{"formula": "amorphous Al2O3 with 7.2 OH per nm²", "case": "C atom (bonded to H and 2 C; C-C 1.41 Å; one of 3 alike) of intact adsorbed MgCp2, coverage 0.90 per nm²", "xc": "r2SCAN+rVV10", "remark": "one small patch, and a learned potential made the glass; the surface is metastable, as it has a lower form; partly dissociated, with a bond stretched by over 18%; a bond of the surface opens", "C–H bond length [angstrom]": 1.08, "height along the surface normal, measured from the adsorbate-free slab's topmost heavy atom [angstrom]": 0.8}
{"formula": "the aqueous reaction H2O + Ti(OH)3(NHTi(OH)3) → Ti(OH)3(NH2) + Ti(OH)4", "case": "undissociated molecules at 1 mol/L in pure water, no explicit solvent", "xc": "ωB97M-V/SMD//B3LYP-D4", "remark": "checked against only a few measurements", "Δ_rG(25 °C) [kJ/mol]": -76.1, "E_el(products) − E_el(reactants) [kJ/mol]": -48.1}
{"formula": "β-Si3N4(0001) with 6.0 OH and 6.0 NH per nm², carrying the product of O-H* + Ru(tmm)(CO)3 → O-Ru(CO)3(tmm·H)*", "case": "H2 adsorbed, slab cell with a surface area of 1.50 nm²", "xc": "r2SCAN+rVV10", "remark": "the slab has a lower form", "d(H_ads–O_surf), shortest [angstrom]": 2.65, "total Bader charge of the adsorbed molecule [e]": 0.00}
{"formula": "As-doped Si3Ge (P-4m2, 1.5×10²¹ cm⁻³, 12.5% of Ge sites substituted)", "case": "atomically ordered alloy, neutral dopants on a regular lattice, r2SCAN cell of the dopant-free crystal, SOC off", "xc": "r²SCAN", "remark": "not checked against measurements; the sampled k-points may miss some valleys", "penetration of the Fermi level into the conduction band [eV]": 0.601}
{"formula": "amorphous In-Ga-Zn oxide (In:Ga:Zn = 1:3:6)", "case": "Zn atom (bonded to 4 O; 3.50 Å from the defect) at an O vacancy (charge +2; the missing O was bonded to 1 Ga and 3 Zn; nearest metals Zn at 1.9 Å, Zn at 2.4 Å, Ga at 2.8 Å, Zn at 3.0 Å and Zn at 3.1 Å)", "xc": "r²SCAN", "remark": "such values missed their lab check; a learned potential made the glass", "zinc-67 quadrupolar coupling C_Q [MHz]": 46.0, "asymmetry parameter η of the electric field gradient tensor": 0.43}
{"formula": "NiSi", "sg": "Pnma, no. 62", "case": "migration of the N interstitial, along [100], the fastest diffusion direction, p(NH3) = p(H2) = 1 bar, assuming a dilute solution and no compound formation", "xc": "r2SCAN + harmonic transition-state theory", "remark": "not checked against measurements; one hop wasn't confirmed by a DFT saddle, so a barrier may be higher; reaching this path from the most stable site may cost more", "log₁₀ of the permeability Φ (atoms m⁻¹ s⁻¹) at 100 °C": -22.9, "log₁₀ of the permeability Φ (atoms m⁻¹ s⁻¹) at 400 °C": -2.5, "log₁₀ of the permeability Φ (atoms m⁻¹ s⁻¹) at 800 °C": 7.2}
{"formula": "diamond-cubic Ge", "sg": "Fd-3m", "case": "Al on Ge's site next to N on Ge's site, at the measured lattice, charge -2, atom: Al with 1 N at 1.87 Å and 3 Ge at 2.49 to 2.54 Å, part of the defect", "xc": "PBEsol ΔSCF on r2SCAN geometries", "remark": "such values missed their lab check, which had only other elements; one k-point can split like atoms by about 0.3 eV", "Al 2p core-level binding energy shift relative to substitutional Al on the Ge site in charge state -1 [eV]": 0.49}
{"formula": "CaRhIn", "sg": "Pnma, no. 62", "case": "DFT-r2SCAN optimised structure, b_0 < a_0 < c_0", "xc": "r2SCAN + Boltzmann transport with a constant relaxation time", "remark": "this method missed its lab check on Hall coefficients for a constant mean free path; a component's sign depends on the scattering that is assumed", "ordinary R_H (B ∥ a, B → 0, 295 K) [×10⁻¹⁰ m³/C]": 0.044, "ordinary R_H at 295 K (H ∥ b, low-field limit, negative if electron-like) [×10⁻¹⁰ m³/C]": -3.84, "ordinary Hall coefficient R_0 in the low-field limit (T = 295 K, H ∥ c, negative for electrons) [×10⁻¹⁰ m³/C]": 0.302, "ordinary R_H at 295 K (low-field limit, directional average, negative if electron-like) [×10⁻¹⁰ m³/C]": -1.17}
{"formula": "Si", "sg": "Fd-3m, no. 227", "case": "lanthanum interstitial at the 30° Shockley partial, Burgers vector 1/6⟨112⟩, line along ⟨110⟩, glide plane (111), core structure: glide set, with its core atoms paired along the line, one defect per 15.4 Å of line", "xc": "r²SCAN", "remark": "this method missed its lab check", "defect–dislocation interaction energy, attraction counted as positive, Fermi energy 0.14 eV above the valence band edge [eV]": 3.59, "defect–dislocation interaction energy, attraction counted as positive, Fermi energy 0.73 eV above the valence band edge [eV]": 3.21}
{"formula": "the gas-phase dissociative ionization e⁻ + AlH(OH)2 → Al(OH)2⁺ + H + 2 e⁻", "xc": "ωB97M-V//ωB97X-D3(BJ)", "remark": "not checked against measurements; a structure keeps a stray imaginary mode", "thermodynamic energy threshold E_thr at 0 K [eV]": 10.87}
{"formula": "w-AlN:(Si,C) with Si substituting 2.08% of cations and C substituting 2.08% of anions", "case": "zero stress, one Al47SiCN47 special quasirandom structure (SQS)", "xc": "r2SCAN+rVV10", "volume per cation [Å^3]": 20.75, "c/a": 1.602, "mean wurtzite u value": 0.3817}
{"formula": "reaction Ti(N(CH3)2)2(NH2)Cl* → Ti(N(CH3)2)2(HCl)(NH)* on N/Ti-terminated TiN(100)", "xc": "harmonic transition-state theory on r2SCAN+rVV10//rev-vdW-DF2", "remark": "the same calculation in rev-vdW-DF2 missed its lab check on barriers", "decadic logarithm of the forward rate coefficient in s⁻¹ at 200 °C": -12.1, "decadic logarithm of the forward rate coefficient in s⁻¹ at 300 °C": -7.3, "decadic logarithm of the forward rate coefficient in s⁻¹ at 400 °C": -3.8, "300 °C reverse rate constant, log10(k/s⁻¹)": 12.9}
{"formula": "polar o-phase of HfO2 (space group Pca2_1) doped with W at 6.25% of cation sites and charge-balanced by vacancies on 3.12% of cation sites", "case": "0 GPa, one Hf29W2O64 quasirandom supercell, spatially uniform +P to −P switching, tetragonal pathway", "xc": "PBEsol", "remark": "the same calculation in r2SCAN+rVV10 missed its lab check; the tetragonal structure is distorted; real films switch at far lower fields", "intrinsic E_c from the steepest slope of the path (forward) [MV/cm]": 13.7, "homogeneous-switching coercive field from the path's steepest slope, backward [MV/cm]": 13.3}
{"formula": "amorphous InGaZnO4 with 6.9×10¹⁴ OH/cm²", "case": "MoO2Cl2 adsorbed on a full inhibitor layer of (dimethylamino)trimethylsilane (bound by SiMe3(NMe2) + H* → SiC3H9* + C2H7N; 3.4 per nm²), less one molecule per cell,, slab cell with a surface area of 1.16 nm²", "xc": "transition-state theory on optB88-vdW//r2SCAN+rVV10", "remark": "not checked against measurements; one patch of a glass that a learned potential made; the slab has a lower form; with estimated vibrations", "Arrhenius parameter E_a of molecular desorption at 400 °C [eV]": 1.23, "log10 of the rate coefficient for molecular desorption in s⁻¹ at 250 °C": 5.0, "log10 of the rate coefficient for molecular desorption in s⁻¹ at 400 °C": 7.7, "log10 of the rate coefficient for molecular desorption in s⁻¹ at 550 °C": 9.4}
{"formula": "decomposition of surface-bound CH3CH2O to surface-bound CH3CHO and hydrogen adatom on Ir(111)", "xc": "rev-vdW-DF2", "remark": "not checked against measurements", "surface reaction energy ΔE, each adsorbate in its own cell [eV]": -0.36}
{"formula": "amorphous SiO2 with 4.1×10¹⁴ OH/cm²", "case": "reaction Mo(cht)(CO)3 → Mo(cht)(CO)2* + CO (Mo(cht)(CO)3 = tricarbonyl(cycloheptatriene)molybdenum) at a full inhibitor layer of bis(dimethylamino)dimethylsilane (bound by SiMe2(NMe2)2 + H* → SiC4H12N* + C2H7N; 2.1 per nm²), less one molecule per cell,, slab cell with a surface area of 1.45 nm²", "xc": "optB88-vdW//r2SCAN+rVV10", "remark": "not checked against measurements; a lower path may exist; an unconfirmed saddle; one patch of a glass that a learned potential made; the reference layer relaxed to a lower form; the slab has a lower form", "energy of the transition state with respect to the separated reactants [eV]": 0.74, "energy barrier with respect to the adsorbed state [eV]": 1.78, "shift of the transition-state energy by the inhibitor, inhibited less uninhibited surface, each at its best site [eV]": 0.33}
{"formula": "SiH3N(CH3)2 adsorption on Si-terminated MnP-type RhSi(011), axes ordered b < a < c", "xc": "optB88-vdW//rev-vdW-DF2", "remark": "the same calculation in rev-vdW-DF2 missed its lab check; some starts fell apart, so it may be short-lived", "E_ad (negative = bound) [eV]": -1.70, "ΔE_form (ref. CH4(g), NH3(g), SiH4(g), H2(g)) [eV]": -0.12}
{"formula": "H_i defect in amorphous In-Zn oxide, cation ratio In:Zn = 5:1", "case": "averaged over samples, E_F at the CBM, relative to ½H2", "xc": "DD-PBE0", "remark": "a learned potential made the glass; the activation energy is too high, to judge by measurements", "combined formation (lowest) and long-range migration energy, E_f + E_b, in the +1 charge state [eV]": -0.06}
{"formula": "perovskite compound NaTaO3", "case": "space group Pnma, zero stress, pseudocubic axes with a ≤ b ≤ c", "xc": "r2SCAN+rVV10", "remark": "this method missed its lab check; the soft mode is very sensitive to the pseudopotentials", "wavenumber of the soft transverse optical phonon polarised along a [cm^-1]": 91, "soft-mode frequency along the b axis [cm^-1]": 91, "c-axis soft-mode frequency [cm^-1]": 111, "soft-mode dielectric strength normalised to the sum over all polar phonons (E ∥ a)": 0.43, "fraction of the b-axis ionic permittivity due to the soft mode": 0.43, "Δε_soft/ε_ion along c": 0.87}
{"formula": "neutral As atom interacting with a neutral Kr atom in vacuum", "case": "lowest-lying state found, classical elastic scattering, repulsive part of the interaction, vs. relative kinetic energy", "xc": "scalar-relativistic CCSD(T)", "remark": "not checked against measurements", "elastic momentum-transfer cross section Q_m at 100 eV [Å²]": 4.46, "elastic momentum-transfer cross section Q_m at 300 eV [Å²]": 2.66, "elastic momentum-transfer cross section Q_m at 1000 eV [Å²]": 1.43}
{"formula": "a Si dangling bond (backed by two O and one Si) with added H near the interface of SiO2 on Si0.75Ge0.25(110) strained to Si", "case": "1.4 Å into the amorphous SiO2 from interface 1", "xc": "HSE06", "remark": "one site in one model; a lower structure may be missing; this method missed its lab check", "binding energy of H relative to a free H atom (positive if bound), charge state 0 before and after binding [eV]": 3.80, "E_b vs. free H atom (E_F = E_V of Si0.75Ge0.25, positive when bound) [eV]": 3.45, "BE w.r.t. free H atom (positive = bound, midgap E_F in Si0.75Ge0.25) [eV]": 3.80, "binding energy relative to an isolated H atom with the Fermi level at the conduction band minimum of Si0.75Ge0.25 (positive = bound) [eV]": 3.80}
{"formula": "the reaction SiHCl* → SiCl* + H* on Si-terminated TiSi(210) (axes b < c < a)", "xc": "rev-vdW-DF2", "remark": "not checked against measurements", "surface reaction energy ΔE, each adsorbate in its own cell [eV]": 0.17}
{"formula": "Sn segregated to the Σ7 (21-30)[0001] symmetric tilt GB in hexagonal close-packed Ru", "case": "taking the place of ruthenium atoms, 1.64 solute atoms per square nanometre", "xc": "LAK + Landauer transport", "remark": "the same calculation in r2SCAN missed its lab check on pure metals' clean boundaries; may not be converged", "Δγ_GB (specific resistance change from the clean GB) [fΩ m²]": 0.183, "resistance-area product [fΩ m²]": 0.762, "mean electron reflection probability [%]": 52.8, "ballistic Landauer conductance per unit area [×10¹⁵ S/m²]": 0.6935}
{"formula": "TiC", "sg": "Fm-3m, no. 225", "case": "one H atom captured by the C monovacancy, H coordinated by 6 Ti", "xc": "RPBE on rescaled r2SCAN geometries", "remark": "not checked against measurements", "binding energy of interstitial hydrogen to the vacancy excluding ZPE (positive for attraction) [eV]": 1.79, "H–vacancy binding energy (relative to interstitial H, positive for attraction, with r2SCAN ZPE correction) [eV]": 1.95}